Computed values

r2SCAN meta-GGA run on hafnium germanate (HfGeO4) (I4_1/a), (001) face, 5.3 Å thin film finished: E_vac − E_CBM = 4.01 eV
HSE06 hybrid DFT run on BiBaLi (P-6m2), (11-20) face, 12.1 Å thin film finished: E_vac − E_CBM = 2.72 eV
DFT-LDA run on 3C-silicon carbide, (110) face, 6.2-Å-thick slab passivated with hydrogen finished: E_vac − E_CBM = 2.93 eV
DFT (PBEsol) run on Zn4MgS5 (I-4), (100) face, 8.6 Å thin film finished: E_vac − E_CBM = 4.32 eV
vdW-DF2 run on Ga2TeSe (R3m), freestanding sheet, layer count 3 (remark: doubtful) finished: E_vac − E_CBM = 3.87 eV
DFT-LDA run on SnSeS (Imma), (110) surface, 8.1 Å film finished: E_vac − E_CBM = 5.48 eV
HSE06@PBE run on strontium sulfite (SrSO3) (P2_1/m), (010) face, 13.1 Å thin film finished: E_vac − E_CBM = 1.41 eV
DFT (PBEsol) run on Hg2MgS3 (P3m1), (11-20) face, 4.1 Å thin film finished: E_vac − E_CBM = 4.07 eV
DFT (PBE) run on InSc5N6 (C2/m), (100) face, 14.3 Å thin film finished: E_vac − E_CBM = 2.90 eV
DFT (PBEsol) run on InGaPAs (Pm), (010) surface, 6.1 Å film finished: E_vac − E_CBM = 4.63 eV
RPBE+D3 run on GaInSe2 (C2/m), freestanding sheet, layer count 4 finished: E_vac − E_CBM = 4.05 eV
PBE+D3(BJ) run on SnGe2O6 (C2/c), (001) face, 10.6 Å thin film finished: E_vac − E_CBM = 6.13 eV